Computed values

YCo₂Sn₂ [P2₁/m]; r2SCAN; electrons per atom (filled shells, Y 4d) 2.1; band centre from the Fermi level (filled shells, Y 4d) -2.36 eV; electrons per atom (filled shells, Co 3d) 8.0; band centre from the Fermi level (filled shells, Co 3d) -1.76 eV; electrons per atom (filled shells, Sn 5s) 1.4; band centre from the Fermi level (filled shells, Sn 5s) -8.00 eV
Mg₄ScS₅ [I4/mmm]; r2SCAN; electrons per atom (filled shells, Sc 3d) 2.0; electrons per atom (filled shells, S 3p) 5.3; band centre from the Fermi level (filled shells, S 3p) -5.51 eV